Simulation summary

Crystal; Symmetry; Functional; Result
Sc2NiAl3; P63/mmc; DFT-r2SCAN; "number of 3d electrons per scandium atom in filled states 1.9; centroid of the occupied Sc 3d PDOS (E_F = 0) -1.69 eV; number of 3d electrons per nickel atom in filled states 8.9; centroid of the occupied Ni 3d PDOS (E_F = 0) -2.16 eV; number of 3p electrons per aluminum atom in filled states 2.5; centroid of the occupied Al 3p PDOS (E_F = 0) -3.24 eV"
yttrium cobalt chromium oxide (Y4CoCr3O12); P-1, #2; r²SCAN+U; total magnetic moment per atom 0.15 μB/atom